{"formula": "Li1 Se3 Tl1 Zr1", "sg": "P2₁/m, monoclinic", "xc": "hybrid DFT (HSE06)", "computed band gap [eV]": 1.37}
{"formula": "Fr2 Hg3 Te2", "sg": "C2/m, monoclinic", "xc": "r2SCAN+rVV10", "nearest neighbours (Hg–Hg) [Å]": 2.74, "nearest neighbours (Hg–Te) [Å]": 2.89, "nearest neighbours (Fr–Hg) [Å]": 3.77}